First-principles data

4-atom bismuth cluster on the (111) surface of platinum, lowest form found, unreacted with the surface | RPBE (remark: the same calculation in r2SCAN+rVV10 missed its lab check; a larger cell may hold a lower, longer shape) | E_detach (one atom to an isolated adatom) -0.45 eV
5-atom magnesium cluster on the (110) surface of molybdenum, lowest form found, unreacted with the surface | RPBE (remark: the same calculation in r2SCAN+rVV10 missed its lab check; a larger cell may hold a lower, longer shape) | E_detach (one atom to an isolated adatom) 0.20 eV